At the r²SCAN+rVV10 level, tetragonal La₂Te in I4/mmm shows a formation enthalpy of -1.2 eV per atom.
Measurements on CrO3 (Ama2) find a formation enthalpy of -1.5 eV/atom (298 K). According to r²SCAN+rVV10, CrO3 in Pnma has a formation enthalpy of -1.6 eV per atom.
At the DFT-PBE level, monoclinic Rh₅Ta₄Si₃ in Pm (NM calculation) shows a formation enthalpy of -0.7 eV per atom.
According to DFT-r2SCAN, tetragonal CuLiSe in P4/nmm has a formation enthalpy of -0.7 eV per atom.
According to DFT-r2SCAN, K2Sr2CuO2F4 in I4/mmm has a formation enthalpy of -2.9 eV per atom.
At the r²SCANh level, orthorhombic SrKSb in Pnma shows a formation enthalpy of -1.0 eV per atom.
At the r²SCAN+rVV10 level, monoclinic Al₂AgCl₇ in P2/c shows a formation enthalpy of -1.6 eV per atom.
At the r²SCAN+rVV10 level, trigonal MnCuNaTe₂ in P3m1 shows a formation enthalpy of -0.6 eV per atom.
At the DFT-r2SCAN level, orthorhombic VNbO₄ in P2₁2₁2₁ shows a formation enthalpy of -2.8 eV per atom.
At the DFT-r2SCAN level, KCuSc2S4 in Cmcm shows a formation enthalpy of -1.8 eV per atom.
According to DFT-PBE, monoclinic NiS₂O₇ in P2₁ has a formation enthalpy of -1.1 eV per atom.
At the rev-vdW-DF2 level, PbFCl-type SrBrF shows a formation enthalpy of -3.2 eV per atom.
At the r²SCAN+rVV10 level, Ag5Au3Hg4P8 in Pmm2 shows a formation enthalpy of -0.1 eV per atom.
According to DFT-r2SCAN, trigonal Ca₂SbF₄ in P3̄m1 has a formation enthalpy of -3.6 eV per atom.
At the r²SCAN+rVV10 level, hexagonal Hf₂S in P6₃/mmc (NM calculation) shows a formation enthalpy of -1.2 eV per atom.
According to HSEsol, Y3AgSe5 in Cm has a formation enthalpy of -1.8 eV per atom.